Computed values

Task: estimate the DFT-LDA result for ScGe2SbS5 (P3m1).
Answer: calculated bandgap energy 0.7 eV